First-principles data

1. SnSO5 [Pnma]: r2SCAN meta-GGA (remark: doubtful) hole effective mass mh* harmonically averaged over directions 1.629 m₀